Calculated properties

crystal & space group & case & method & remark & result & measured \\
\hline
(100)-oriented Nb$_{4}$VGa$_{3}$ surface & I4/mcm & 10.1 Å slab & r2SCAN meta-GGA & - & mean nearest-neighbour distance 2.623 Å; slab thickness between the outermost nuclei 9.135 Å; smallest interatomic separation 2.499 Å & - \\
Ru$_{5}$Co$_{3}$ & P3m1 & - & HSE06 hybrid DFT & - & calculated energy band gap 0.00 eV & - \\
RbNbS$_{3}$ & Cm & Bi$_{S}$ (site 3 of 4), 1 out of 18 & PET-OMat-S (machine-learned potential) & - & substitution energy 1.82 eV & - \\
HfTiNiSi$_{2}$ & I$\bar{4}$m2 & - & PET-OMat-S+D3(BJ) (machine-learned potential) & - & lowest optical-branch frequency at the BZ center (negative for an imaginary mode) 90.40 cm-1 & - \\
CoFe & P$\bar{6}$m2 & - & BEEF-vdW & - & near-Fermi-level density of states (DOS, window half-width ≈ 0.4 eV) 1.297 states/eV per atom; electron spin polarization in an energy window around E$_{F}$ -62.74 %; largest single-site spin moment (m$_{max}$) 2.509 μ_B & CoFe (Pm-3m): ordered moment = 2.9 μB (for Fe) \\
HgZn$_{2}$S$_{2}$Se & R3m & - & r2SCAN meta-GGA & - & enthalpy of formation -0.66 eV atom⁻¹ & - \\
(001)-oriented BaTeS$_{3}$ surface & Pnma & 11.0 Å slab & DFT (PBEsol) & - & surface energy σ 0.29 J m-2 & - \\
β-WSi$_{2}$ & - & Ge$_{Si}$, 1 out of 18 & MS0 & doubtful: it includes the strain energy of another functional's geometry & substitution energy 0.37 eV & - \\
TiCoSi & P$\bar{6}$2m & - & SG4 & doubtful: the average over energy may be far from the value at the Fermi level itself, and can even change the other way & near-Fermi-level density of states (DOS, window half-width ≈ 0.4 eV) 0.713 states/eV per atom & - \\
Rb$_{2}$NaMnH$_{6}$ & P$\bar{3}$m1 & - & HSE06 hybrid DFT & doubtful: the result may have an error that comes from the set-up or the analysis & largest single-site spin moment (m$_{max}$) 1.771 μ_B & - \\
TbAl$_{2}$ & Fd$\bar{3}$m & - & HSE12s & - & near-Fermi-level density of states (DOS, window half-width ≈ 0.4 eV) 1.135 states/eV per atom; electron spin polarization in an energy window around E$_{F}$ -74.86 %; largest single-site spin moment (m$_{max}$) 7.220 μ_B & - \\
Ag8In2Sn & C2/m & - & DFT (PBEsol) & - & elastic-constant Debye temperature T$_{D}$ 203.5 K & - \\
(110)-oriented ZrFeRhGa surface & F$\bar{4}$3m & 4.3 Å slab & DFT (PBEsol) & - & WF 4.04 eV & - \\
(11$\bar{2}$0)-oriented BaSiF$_{6}$ surface & R$\bar{3}$m & 10.8 Å slab & HSEsol+SOC & doubtful: it includes the strain energy of another functional's geometry & surface energy σ 0.29 J m-2 & - \\
(001)-oriented Ti$_{3}$ZnAl surface & Cmcm & 7.8 Å slab & r2SCAN meta-GGA & - & near-Fermi-level density of states (DOS, window half-width ≈ 0.2 eV) 1.185 states/eV per atom & - \\
SnSe & I4/m & - & mBEEF & - & calculated E$_{g}$^dir 1.580 eV & SnSe (Pnma): smallest direct gap = 1.3 eV \\
Ta3NbC5 & Cm & - & r2SCAN meta-GGA & - & enthalpy of formation -0.25 eV atom⁻¹ & - \\
V4TiNbGa4 & P4/m & - & PET-MAD-S 1.6 (machine-learned potential) & - & K$_{0}$ 151 GPa & - \\
(010)-oriented orthorhombic Cr$_{2}$B surface & - & 5.5 Å slab & DFT-LDA & - & near-Fermi-level density of states (DOS, window half-width ≈ 0.2 eV) 0.983 states/eV per atom & - \\
Na4AgI5 & R-3m & neutral Na vacancy (site 2 of 2), 30-atom cell, from the pure elements & DFT (PBEsol) & - & E$_{form}$ 3.05 eV & - \\
Cs$_{2}$SiH$_{6}$ & P$\bar{3}$m1 & - & DFT-LDA & - & orientationally averaged effective hole mass (harmonic average) 1.171 m_e & - \\
(0001)-oriented Pt$_{2}$Au surface & P$\bar{3}$m1 & 13.9 Å slab & r2SCAN meta-GGA & - & surface energy σ 1.47 J m-2 & - \\
Nb$_{3}$B$_{2}$ & P4/mbm & Mo$_{Nb}$ (6-fold site), 1 out of 18 & r2SCAN meta-GGA & - & near-Fermi-level density of states (DOS, window half-width ≈ 0.4 eV) 0.281 states/eV per atom & - \\
Ir$_{2}$Co$_{2}$PtAl$_{5}$ & P$\bar{1}$ & Ga$_{Al}$ (next to 6 Al, 3 Co, 4 Ir and 1 Pt), 1 out of 15 & DFT (PBEsol) & - & near-Fermi-level density of states (DOS, window half-width ≈ 0.4 eV) 0.367 states/eV per atom & - \\